Computed values

| compound | space group | case | functional | remark | result |
|---|---|---|---|---|---|
| Pca2₁ ZrO<sub>2</sub> with 6.25% Ti on the cation sites | - | Zr<sub>30</sub>Ti<sub>2</sub>O<sub>64</sub> SQS (one configuration), (001) film strained biaxially by -3%, collective polarization reversal with role reversal of polar and spacer layers | DFT-r2SCAN | not checked against measurements | switching barrier 49.8 meV per formula unit; energy of the reversed state relative to the start, with the dopants left in place 0.0 meV per formula unit; spontaneous polarization (half the charge switched along c) 63.6 μC/cm² |
| melt-quenched amorphous InGaZnO<sub>4</sub> (quench rate 270 K/ps) | - | O atom (bonded to 1 In, 2 Ga and 1 Zn; 3.56 Å from the defect) at interstitial H (charge +1; as a hydroxyl; nearest metals Ga at 2.6 Å, Zn at 2.7 Å, In at 2.7 Å, In at 3.0 Å and In at 3.0 Å) | LAK on r²SCAN geometries | such values missed their lab check; a learned potential made the glass; includes a lasting rearrangement of the glass; the sign means little, as η is near 1 | quadrupole coupling C_Q of ¹⁷O 1.91 MHz |
| hexagonal cobalt | P6<sub>3</sub>/mmc, No. 194 | interstitial hydrogen (H<sub>i</sub>) diffusion, ferromagnetic, no tunneling, in the fastest direction, nearly isotropic | RPBE + harmonic transition-state theory | this method missed its lab check on activation energies | log10 of the diffusivity in m²/s (100 °C) -13.8; log10 of the diffusivity in m²/s (400 °C) -10.4; log10 of the diffusivity in m²/s (800 °C) -8.8; activation energy of diffusion (Arrhenius slope at 400 °C) 0.57 eV; log10 of the diffusion prefactor D0 in m²/s (400 °C) -6.1 |
| wurtzite Al<sub>0.75</sub>Sc<sub>0.25</sub>N doped with 16.7% Ga on the cation sites | - | (0001)-oriented film at 0% biaxial strain, single Al<sub>28</sub>Sc<sub>12</sub>Ga<sub>8</sub>N<sub>48</sub> special quasirandom structure | r²SCAN+rVV10 | - | effective coordination number of N 3.8; mean bond length of N 1.939 Å |
| AlMe3 adsorbed on fluorinated bixbyite In2O3(111), with 10.1 F per nm² | - | coverage 0.56 per nm², reacted: split into AlCH3 (on F) and C2H6 (unbound), 2 Al-C bonds opened and 1 C-C bond formed | RPBE-D3//r²SCAN+rVV10 | not checked against measurements; electrons probably enter the slab's conduction band, so it's sensitive to the cell and method; one of several forms of this termination; counts from the monomer, though the vapour can be largely dimers; other products may be lower | reactive adsorption energy from the gas (negative if exothermic) -4.95 eV |
| F/Si(100)-(2×1) (1 ML, one F per dimer atom) | - | C atom (in C7H5CoO2; bonded to O and Co) of reacted CoCp(CO)2 (inserted into a surface Si-Si bond), areal coverage of 0.85 per square nanometer | HSE06 ΔSCF on r²SCAN+rVV10 geometries | its lab check passed, but had no case like this; other products may be lower; less sure, as electrons probably drifted into a level that the hole pulls down | core-level C 1s binding energy (from the vacuum level of the adsorbate-free surface, calibrated to one measured line) 292.86 eV |
| amorphous Ga<sub>2</sub>O<sub>3</sub> | - | O atom (neighbours Ga at 1.88 Å (which has 5 O), Ga at 1.89 Å (3 O), Ga at 1.95 Å (6 O); 3.36 Å from the defect) at an O vacancy (charge +1; the missing O was bonded to 2 Ga; nearest metals Ga at 1.9 Å, Ga at 2.9 Å, Ga at 3.1 Å, Ga at 3.4 Å and Ga at 3.5 Å) | DFT-r2SCAN | not checked against measurements; a learned potential made the glass; this form is never the stable one in HSE06 | isotropic ¹⁷O hyperfine coupling -47.0 MHz; principal ¹⁷O hyperfine value (smallest in size) -32.6 MHz; principal ¹⁷O hyperfine value (middle in size) -33.1 MHz; principal ¹⁷O hyperfine value (largest in size) -75.4 MHz |
| bare Ru(0001) | - | band of the symmetric C-H stretch of CH3 bonded to three Ru (one mode per cell) at the reacting site before the step Me* + H* → CH4 (earlier: CH4 dissociates at a bond to H), 1.0 nm² cell | DFT-PBEsol | such values missed their lab check in r2SCAN+rVV10 | harmonic wavenumber 2588 cm-1 |
| Ag interstitial in a-Cu<sub>50</sub>Zr<sub>50</sub> | - | seeded in the largest open-volume sites and relaxed, site-averaged | DFT-r2SCAN | not checked against measurements; a learned potential made the glass; other atoms move most in some hops | solution energy at the easiest hop's saddle (against bulk Ag) 1.54 eV |
| (101) surface of α-cristobalite SiO<sub>2</sub> with 4.9 Q³ silanols/nm² | - | band of the Mo-O stretch of O bonded to Mo (one mode per cell) at the reacting site after the step O-H* + MoOCl4 → O-MoOCl3* + HCl, 1.6 nm² surface cell | rev-vdW-DF2 | such values missed their lab check in r2SCAN+rVV10; the product may have lower forms | harmonic wavenumber 1019 cm-1 |
| AlN(10-10), with one NH2 on each top Al and one H on each top N, after replacing 6.5 NH2 per nm² by F | - | 0.93 nm² supercell | r²SCAN+rVV10 | - | mean Bader charge (added F bonded to 1 Al) -0.88 e; mean F-Al bond length (added F bonded to 1 Al) 1.663 Å |
| one Zn atom on free-standing monolayer GaSe with one Se vacancy in the upper face | - | at its deepest site | r²SCAN+rVV10 | a lower state that displaces an atom of the sheet isn't counted | height above the sheet's mid-plane -1.36 Å; Bader charge of Zn 0.65 e; Hirshfeld moment of Zn 0.00 μB; net spin moment 0 μB; shortest Zn-Se distance 2.41 Å; shortest Zn-Ga distance 2.54 Å |
| amorphous Ta<sub>2</sub>O<sub>5</sub> surface with an OH density of 4.7 nm⁻² | - | reaction C5H13O2Si* + H2 → C5H14O2Si + H* at a full inhibitor layer of trimethoxy(propyl)silane (bound by Si(nPr)(OMe)3 + H* → SiC5H13O2* + CH4O; 1.6 per nm²), in-plane cell area 1.27 nm², pressure of the gas 10 Pa | transition-state theory on HSE06-D3(BJ)//r²SCAN+rVV10 | r2SCAN+rVV10 missed its lab check on layers' densities and losses; one patch of a glass that a learned potential made; the loss may only thin the layer; the slab has a lower form | log10 of the net rate per site in s⁻¹, ignoring competing reactions (150 °C) -24.6; log10 of the net rate per site in s⁻¹, ignoring competing reactions (250 °C) -19.4; log10 of the net rate per site in s⁻¹, ignoring competing reactions (350 °C) -15.8; log10 of the net rate per site in s⁻¹, ignoring competing reactions (450 °C) -13.3 |
| CH<sub>2</sub>CH<sub>2</sub>CH<sub>2</sub>CHCH ring adsorbed on W(110) | - | - | rev-vdW-DF2 | - | shortest bond from adsorbate C to surface W 2.17 Å; shortest bond from adsorbate H to surface W 1.96 Å; longest C-H bond length within the adsorbate 1.18 Å; longest C-C bond length within the adsorbate 1.55 Å |
| cubic platinum | Fm-3m, No. 225 | 1/2⟨110⟩ dislocation with its line perpendicular to the Burgers vector, Burgers vector b = 1/2⟨110⟩, line direction ξ = ⟨112⟩, glide on (111), dipole supercell, d<sub>core</sub>–core = 25 Å | RPBE on PBEsol geometries | not checked against measurements | line energy (core and elastic parts) 0.669 eV/Å |
| zinc(II) oxide | - | hydrogen at an interstitial site, dopant-favourable growth limit, μ_H − μ_H(elemental) = -0.71 eV | r²SCAN with HSE06 band edges | not checked against measurements | formation energy with Fermi level at valence band top (charge +1) -0.87 eV; formation energy with Fermi level in mid gap 0.41 eV |
| gas-phase reaction TaI5 → TaI4 + I | - | - | RPBE//PBE0-D3(BJ) | not checked against measurements | reaction enthalpy at 298 K 163.0 kJ/mol |
| O adatom on Cu(100) | - | - | r²SCAN+rVV10 | this method missed its lab check on barriers | hopping diffusion barrier in the easiest direction 0.927 eV |
| the gas-phase dissociative electron attachment e⁻ + AsH2(OH) → AsH2 + OH⁻ | - | - | CCSD(T)//ωB97X-D3(BJ) | not checked against measurements | thermochemical threshold energy at 0 K 1.49 eV |
| 5-atom tungsten cluster on an unsupported MoS<sub>2</sub> monolayer with one out of 16 upper-layer S atoms missing | - | - | r²SCAN+rVV10 | this method missed its lab check; reactions weren't searched for, so a lower one may exist | energy of a form that breaks surface bonds, relative to the lowest intact form -1.64 eV |
| free-standing (110) slab of polar orthorhombic (Pca21) Hf<sub>0.5</sub>Zr<sub>0.5</sub>O<sub>2</sub> with 8 cation layers | - | P<sub>s</sub> along c, interleaved Hf and Zr atomic layers, double-sided HCl adsorption, 1 per side per 37 Å² cell | r²SCAN+rVV10 | not checked against measurements | mean bond length in cation layer 1 (counted from the surface, mean of both faces) 2.134 Å; mean bond length in cation layer 2 (counted from the surface, mean of both faces) 2.133 Å; mean bond length in cation layer 3 (counted from the surface, mean of both faces) 2.135 Å; mean bond length in cation layer 4 (counted from the surface, mean of both faces) 2.138 Å |
| a free-standing (111) film of 5 cation layers cut from polar orthorhombic (Pca21) HfO2 | - | polar axis c, with 3 H2O taken up on each face and 1 × (H⁺ taken off on the positive face and H⁺ added on the negative face) per 45 Å² cell | r²SCAN+rVV10 | not checked against measurements | mean cation Bader charge in cation layer 1 (counted from the polarization's positive face) 2.66 e; mean cation Bader charge in cation layer 2 (counted from the polarization's positive face) 2.66 e; mean cation Bader charge in cation layer 3 (counted from the polarization's positive face) 2.66 e; mean cation Bader charge in cation layer 4 (counted from the polarization's positive face) 2.66 e; mean cation Bader charge in cation layer 5 (counted from the polarization's positive face) 2.66 e |
| rhombohedral antimony(III) telluride | - | ruthenium at an interstitial site | DD-RSH-CAM | a lower state may be missing; a further charge may be stable; this method missed its lab check | highest stable charge 1 e |
| the reaction SiH2N(CH3)2* → SiHN(CH3)2* + H* on Si-terminated IrSi(011) (axes b < a < c) | - | - | RPBE//rev-vdW-DF2 | - | activation barrier from the adsorbed reactant 0.44 eV |